Q: What does transition-state theory on rev-vdW-DF2//r2SCAN+rVV10 give for the reaction Hf(NMe2)4 → Hf(NMe2)3* + NMe2* (Hf(NMe2)4 = tetrakis(dimethylamido)hafnium) at a full inhibitor layer of CF3C2H4SH (bound by CF3C2H4SH → C3H4SF3* + ½ H2; 6.1 per nm²) on clean (110) facet of W (surface cell area 1.48 nm², p = 10 Pa) (remark: not checked against measurements; a surface atom is drawn up, over an unknown barrier; from a constrained structure, not a true saddle; with estimated vibrations)?
A: The log10 of the rate constant of the reaction from the adsorbed state in s⁻¹ (250 °C) is -85.7.